Cr₂CuRh (P4/mmm, No. 123); PBEsol; density of states within about 0.4 eV of the Fermi level: 1.104 states/eV per atom; largest spin moment on one atom: 1.403 μB
CoIr₄ (R3̄m, No. 166); r²SCAN; volume: 14 Å³ per atom
Bi₄Cs₃RbSn₄ (Cm, No. 8), uniaxial strain ε = -3% along [001]; PBEsol; energy relative to the unstrained cell: 3.079 meV/atom; uniaxial stress, positive in tension: -0.765 GPa
ZrNi7 (P-6m2); r²SCAN; density of states within about 0.2 eV of the Fermi level: 1.339 states/eV per atom; spin polarisation near the Fermi level: -70.23 %; largest spin moment on one atom: 0.636 μB
C₅H₄Br₂OS₂ (C2/c, No. 15), external pressure of 4 GPa; HSE06+D3(BJ); calculated band gap: 3.2 eV
Sn₂YZn (P4/nmm, No. 129); r²SCAN; lattice constant a: 4.337 Å; lattice constant c: 9.893 Å; density: 6.992 g/cm³; mean distance to the nearest neighbour: 2.948 Å; shortest distance from Zn to its first shell of neighbours: 2.789 Å; longest distance from Zn to its first shell of neighbours: 3.284 Å
Ga₂Ti₅ (C2/m, No. 12); r²SCAN; volume: 16 Å³ per atom
GeSe₁₀W₄ (P3̄m1, No. 164); HSE06 (remark: doubtful: it includes the strain energy of another functional's geometry); energy of formation: -0.2 eV per atom